DFT results

Within HSE06, In3Pd2Rh (space group P-3m1, No. 164) is found to have a volume of 17 Å³/atom. Within PBEsol, Sc4PS4 (space group I4/m) is found to have a density of states within about 0.2 eV of the Fermi level of 0.258 states/eV per atom, a shear modulus (Hill average) of 54.94 GPa, a Young's modulus (Hill average) of 134.6 GPa, an elastic constant C11 of 172.9 GPa, an elastic constant C12 of 27.66 GPa and an elastic constant C13 of 32.02 GPa. AlCd4InSi2Sr2 (space group C2, No. 5) was studied in HSE06, where its volume equals 24 Å³/atom. LaPtIn3 (space group Fmm2) was studied in LDA, where its density of states within about 0.4 eV of the Fermi level equals 0.489 states/eV per atom. GaNiZn (space group Amm2, No. 38) was studied in r2SCAN, where its calculated band gap equals 0.0 eV. Within LDA, IrMoNbRu (space group Pmmm, No. 47) (fixed NbRuIrCo cell) is found to have a density of states within about 0.2 eV of the Fermi level of 0.920 states/eV per atom and a mean Fermi velocity of 5.917 10⁵ m/s. Within PBEsol, LaAuInGe2 (space group I-4m2) is found to have a volume of 22 Å³/atom. Within MACE-MPA-0 (machine-learned potential), Al3CuNiPtZr3 (space group P-6, No. 174) (remark: without LO-TO splitting) is found to have a top optical phonon of 310 cm-1. Al2C4Mo3Ta3 (space group P-3m1, No. 164) was studied in PBEsol, where its volume equals 13 Å³/atom. Within r2SCAN, Ga2BN2As (space group Imm2) is found to have a highest zone-centre vibration of the computed cell of 790.7 cm⁻¹. Within r2SCAN+D3(BJ), Al4S4SeTe (space group Cm, No. 8) is found to have a lattice constant a of 20.63 Å, a lattice constant b of 3.615 Å, a lattice constant c of 6.068 Å, a density of 3.259 g/cm³, a mean distance to the nearest neighbour of 2.317 Å and a β of the conventional cell of 94.26 °. Within N12-SX, ordered HfTe0.5Se0.5 (space group Pc, No. 7) is found to have an energy of mixing from HfSe and HfTe in the I41md structure of 70.48 meV/atom.